Simulation summary

| crystal | space group | system | method | remark | result |
|---|---|---|---|---|---|
| La2Ni3ZnSb4 | P-4m2 | -0.5% uniaxial strain along [110] | AM05 | doubtful: the average over energy may be far from the value at the Fermi level itself, and can even change the other way | D(E) averaged from about 0.2 eV below to about 0.2 eV above E_F 0.400 states/eV per atom |
| Tl2YBiS4 | P2/m | P2/m order with 46% unlike pairs | DFT (PBEsol) | - | a 6.999 Å; unit cell dimension b 4.016 Å; lattice constant c 7.662 Å; crystallographic density D_x 6.751 g/cm^3; avg. NN distance r_NN 2.853 Å |